DFT results

MgLi3 (No. 221) / r2SCAN / volume per atom 20.3 Å³/atom
CoPdO3 (No. 161), R3 chemical order, 100% hetero-pairs / r2SCAN / volume per atom 9.9 Å³/atom